{"compound": "HgZn5S4Se2", "space_group": "P1", "system": "Cd substituting for Zn (site 1 of 5), 1 in 10", "method": "LDA", "remark": "doubtful: it includes the strain energy of another functional's geometry", "substitution energy E_sub [eV]": 0.47}
{"compound": "Nb6WC2N5", "space_group": "P1", "system": "neutral N vacancy (site 5 of 5), 28-atom cell", "method": "r2SCAN", "average outward relaxation of the first-neighbor shell around the defect [angstrom]": 0.021, "max. displacement of host atoms [angstrom]": 0.030}
{"compound": "Ir2RhAl8", "space_group": "Immm", "system": "(001) surface plane, t_film = 5.7 Å", "method": "HSE06", "calculated electronic band gap [eV]": 0.00}
{"compound": "B4As3P", "space_group": "P6_3mc", "method": "PET-MAD-S 1.6 (machine-learned potential)", "transverse sound velocity v_t of the polycrystalline aggregate [km/s]": 5.218, "θ_D from the mean sound velocity [K]": 722.2}
{"compound": "AlVO4", "space_group": "F-43m", "method": "mBEEF", "remark": "doubtful: it includes the strain energy of another functional's geometry", "E_form [eV atom⁻¹]": -2.90}
{"compound": "Sc3Ge4", "space_group": "Cmcm", "method": "HSE12s", "D(E) averaged from about 0.4 eV below to about 0.4 eV above E_F [states/eV per atom]": 0.277}
{"compound": "Cs2TcBr6", "space_group": "Fm-3m", "method": "mBEEF", "volume per atom [Å^3/atom]": 36.7}
{"compound": "Co2PtNi", "space_group": "P4/mmm", "system": "neutral Pt vacancy (V(Pt)), calculated in a cell of 32 atoms", "method": "GAM", "D(E) averaged from about 0.4 eV below to about 0.4 eV above E_F [states/eV per atom]": 1.217, "spin polarization near E_F [%]": -76.48, "total spin moment per cell [Bohr magnetons]": 39.31, "largest atomic spin magnetic moment [Bohr magnetons]": 1.987}
{"compound": "tetragonal SrHfO3", "space_group": "I4/mcm", "system": "Pt substitutional on Hf (Pt(Hf)), with 12.5% platinum", "method": "GW (G₀W₀@r2SCAN)", "calculated maximum gap around the Fermi energy [eV]": 4.303, "calculated HOMO-LUMO gap [eV]": 4.303, "expt.": "undoped SrHfO3 (cubic perovskite, Pm-3m): band gap = 6.1 eV"}
{"compound": "InAl5As5Sb", "space_group": "Cm", "method": "HSE06", "calculated maximum gap around the Fermi energy [eV]": 1.577, "calculated HOMO-LUMO gap [eV]": 1.577}
{"compound": "ordered PbSe0.4Te0.6", "space_group": "C2/m", "system": "Na substitutional on Pb (Na(Pb)) (next to 6 Se), on 1 of 15 sublattice sites", "method": "r2SCAN", "lattice parameter along the a axis [angstrom]": 7.791, "b lattice parameter [angstrom]": 4.490, "unit-cell parameter c [angstrom]": 18.60, "average distance from the dopant site to its 6 nearest neighbors [angstrom]": 3.122, "ΔV_atom/V_atom [%]": -1.248}
{"compound": "TiNbMoZn", "space_group": "P4mm", "system": "(110) surface plane, t_film = 4.6 Å", "method": "r2SCAN", "calculated electronic band gap [eV]": 0.00}